Computed values

At the ωB97M-V/SMD//B3LYP-D4 with no outer waters level, aqueous-phase [Ag(C2H8N2)2]+ (roughly tetrahedral, singlet, ligand bound by 4 amine N; ligand, in any protonation state: ethylenediamine) shows a q_IAO(Ag) of 0.65 e, a mean intrinsic atomic orbital charge per ethylenediamine ligand of 0.18 e and an IAO charge on the most positive H of 0.317 e.